Computed values

With r2SCAN+SOC, we obtain for LaZn₃Si (space group #42) an electronic DOS in a window of about ±0.4 eV centered on the Fermi energy of 0.265 states/eV per atom.

With HSE06, we obtain for Si incorporated on the vanadium sublattice (Si_V) in L12 VRh₃ (site fraction 1/8) an electronic DOS in a window of about ±0.4 eV centered on the Fermi energy of 0.404 states/eV per atom.

With optB86b-vdW, we obtain for Ta2NbMo2S10 (space group P1) an electronic DOS in a window of about ±0.4 eV centered on the Fermi energy of 0.429 states/eV per atom.

With rVV10, we obtain for a neutral Hf vacancy defect (Vac_Hf) (next to 3 Se and 3 Te) in ordered HfSe₁.₂₅Te₀.₇₅ (space group #6) (24-atom supercell) an electronic DOS in a window of about ±0.4 eV centered on the Fermi energy of 0.457 states/eV per atom.

With LDA, we obtain for Pd at a substitutional site (Pd_Au) (site 2 of 2) in Au (space group #12) (site fraction 1/27) (remark: doubtful) an electronic DOS in a window of about ±0.4 eV centered on the Fermi energy of 0.252 states/eV per atom.

With r²SCAN, we obtain for ScZr₉In₂ (space group #123) an electronic DOS in a window of about ±0.4 eV centered on the Fermi energy of 1.048 states/eV per atom.

Calculations on Cd incorporated on the Hg sublattice (Cd_Hg) (9-fold site) in CsHg (space group #2) (site fraction 1/16) with PBEsol yield an electronic DOS in a window of about ±0.4 eV centered on the Fermi energy of 0.703 states/eV per atom.

With PBEsol, we obtain for neutral antisite Hf on the Cu sublattice (Hf_Cu) (13-fold site) in ordered Hf₀.₅Ti₁.₅Cu (space group #99) (24-atom supercell) an electronic DOS in a window of about ±0.4 eV centered on the Fermi energy of 0.916 states/eV per atom.